compound, space group, system, method, result
Sc3MnC4, Immm, nonmagnetic calculation, r²SCAN, shear modulus 133 GPa; Young's modulus 324 GPa
Ta3Nb4B2C6, P-6m2, -, r²SCAN, net magnetic moment 0.00 μB per atom
half-Heusler lithium zinc antimonide, -, -, GGA-PBE, formation energy -0.36 eV per atom
MgOs2Si2, I4/mmm, -, GGA-PBE, volume 16.2 Å³ per atom
K2FeGeTe4, I-42m, -, r²SCAN, net magnetic moment 0.50 μB per atom
perovskite-type ScRh3B, -, -, r²SCAN, density 8.83 g/cm³; energy above competing phases -99 meV/atom; states at Fermi level 0.648 per eV per atom
antiperovskite Sc3PbB, -, -, r²SCAN, density 5.75 g/cm³; energy above competing phases -39 meV/atom; cohesive energy 4.85 eV/atom; states at Fermi level 0.22 per eV per atom
Gd8Fe8Br3, P3m1, -, r2SCAN+rVV10, volume 22.8 Å³ per atom
HgCdAsBr, Pmma, -, r2SCAN+rVV10, density 6.38 g/cm³; energy above competing phases 27 meV/atom; cohesive energy 2.07 eV/atom
Ba2Pd4GaSn, P-3m1, -, r2SCAN+rVV10, volume 24.5 Å³ per atom
Na2Co5O10, P-1, -, r2SCAN+U, density 4.38 g/cm³; energy above competing phases 30 meV/atom
CrO(SeO4), C2/c, -, r2SCAN+rVV10, largest atomic moment 1.71 μB; magnetisation 0.27 T; size of the spin polarisation at Fermi level 100 %; lead of parallel spins over the best other order 1 meV per magnetic atom
LaHfN2F, Imma, -, HSE, net magnetic moment 0.00 μB per atom
ScTaB4, Pmmm, -, r²SCAN, net magnetic moment 0.00 μB per atom
CsCdI3 (caesium cadmium triiodide), Fmmm, -, HSE, formation energy -1.10 eV per atom
GdNiAs, P6_3/mmc, -, GGA-PBE, formation energy -1.06 eV per atom